Calculated properties

formula & space group & case & method & density of states within about 0.4 eV of the Fermi level [states/eV per atom] \\
\hline
TiV2C2 & Immm & N substituting for C, 7.14% N & r2SCAN & 0.410 \\